Computed values

We ran r²SCAN on lithium gadolinium tetraphosphate (space group C2/c) and found that its F_vib(50 K) is 98 meV per atom, its F_vib(100 K) is 97 meV per atom, its F_vib(200 K) is 89 meV per atom, its F_vib(298 K) is 76 meV per atom, its F_vib(600 K) is 6 meV per atom and its F_vib(1000 K) is -137 meV per atom.